DFT results

HfZrCu (Ima2)
functional: DFT (PBEsol)
Allen–Dynes logarithmic average frequency: 9.0 meV
defect-free London length λ_L: 90 nm
ξ_clean: 9 nm
spread of SC gap Δ(k) over the FS: 32 %
λ_ep⟨(ħω)²⟩: 215 meV²

B1 Be1 Li1 (P2_1/m)
functional: DFT (PBEsol)
Allen–Dynes logarithmic average frequency: 42.7 meV
λ_ep⟨(ħω)²⟩: 700 meV²

In2Pb4Sn (R-3m)
functional: DFT (PBEsol)
Allen–Dynes logarithmic average frequency: 5.1 meV
defect-free London length λ_L: 36 nm
ξ_clean: 112 nm
spread of SC gap Δ(k) over the FS: 34 %
λ_ep⟨(ħω)²⟩: 52 meV²

Al2 Yb1 (Fd-3m)
functional: DFT (PBEsol)
Allen–Dynes logarithmic average frequency: 17.6 meV
λ_ep⟨(ħω)²⟩: 129 meV²

Ag1 Ga1 (R-3m)
functional: DFT (PBEsol)
Allen–Dynes logarithmic average frequency: 9.0 meV
defect-free London length λ_L: 27 nm
ξ_clean: 445 nm
spread of SC gap Δ(k) over the FS: 58 %
λ_ep⟨(ħω)²⟩: 93 meV²

Os1 Sc2 (I4/mmm)
functional: DFT (PBEsol)
Allen–Dynes logarithmic average frequency: 15.0 meV
λ_ep⟨(ħω)²⟩: 57 meV²

H2 Li1 Pd2 (I4/mmm)
functional: DFT (PBEsol)
Allen–Dynes logarithmic average frequency: 35.3 meV
defect-free London length λ_L: 42 nm
ξ_clean: 4968 nm
spread of SC gap Δ(k) over the FS: 160 %
λ_ep⟨(ħω)²⟩: 1506 meV²

Li3 Mg1 Pb4 (Im-3m)
functional: DFT (PBEsol)
Allen–Dynes logarithmic average frequency: 5.9 meV
defect-free London length λ_L: 32 nm
ξ_clean: 347 nm
spread of SC gap Δ(k) over the FS: 44 %
λ_ep⟨(ħω)²⟩: 92 meV²